{"formula": "Zr2Rh3Sn2", "sg": "R3m, #160", "xc": "r²SCAN", "bulk resistivity times mean free path along the axis where the product is largest [×10⁻¹⁶ Ω m²]": 38.3, "spin polarisation of the current [%]": 100}
{"formula": "Sr2CaPt", "sg": "Pnma, #62", "xc": "r²SCAN", "bulk resistivity times mean free path along the axis where the product is largest [×10⁻¹⁶ Ω m²]": 52.4}